First-principles data

According to DD-RSH-CAM, Mn on Ge's site in Ge4Se3S (P-1) (an ordered alloy, on the 2i site with 1 S + 2 Se neighbours at a mean 2.53 Å) (remark: this charge state isn't settled) has a distance from the Mn atom to its nearest neighbour, S (charge 0) of 2.48 Å, a displacement of the Mn atom from the lattice site (charge 0) of 0.47 Å, a distance from the Mn atom to its nearest neighbour, S (charge -1) of 2.54 Å and a displacement of the Mn atom from the lattice site (charge -1) of 0.34 Å.